[r²SCAN+U with 2 eV on V] Ca2V3O8 (C2/m, #12), element: O, u: V 2: energy of a vacancy of O in a face = 3.16 eV
[DFT (r2SCAN)] Mg2TiO4 (P4122): energy of a vacancy of O in a face = 5.90 eV
[r²SCAN+U] Y3MoO7 (C222_1, #20): energy of a vacancy of O in a face = 4.02 eV
[DFT (r2SCAN)] yttrium molybdate (Pba2, #32): energy of a vacancy of O in a face = 4.35 eV
[DFT (r2SCAN)] orthorhombic calcium titanate (Pnma, #62): energy of a vacancy of O in a face = 5.48 eV
[r²SCAN+U with 4 eV on Mn] LiMnSi2O6 (C2/c, #15), element: O, u: Mn 4: energy of a vacancy of O in a face = 1.24 eV
[r²SCAN+U] calcium pyrovanadate (C2/m, #12): energy of a vacancy of O in a face = 4.66 eV
[DFT (r2SCAN)] Ti2V4O9 (P-3c1, #165): energy of a vacancy of O in a face = 5.59 eV